Computed values

Compound	Space group	Case	Method	Remark	Result
rhombohedral barium titanate	R3m	Pd interstitial	r2SCAN with HSE06 band edges	a lower state may be missing; a charge may not be stable; such peaks were too low in GaN	PL peak position for radiative hole capture by the +1 charge state 1.82 eV
Al₄AsSb₃	P4̄3m	substitutional H impurity at the Sb site, alloy with ordered site occupancies	r2SCAN+rVV10 with HSE06 band edges	such peaks were too low in GaN	emission peak energy for radiative electron capture in charge state +2 0.48 eV
MgSe₄Zn₃	P4̄3m	substitutional Ni impurity at the Zn site, alloy with ordered site occupancies	r2SCAN with HSE06 band edges	such peaks were too low in GaN; this method missed its lab check on levels	PL peak position for radiative hole capture by the -1 charge state 1.81 eV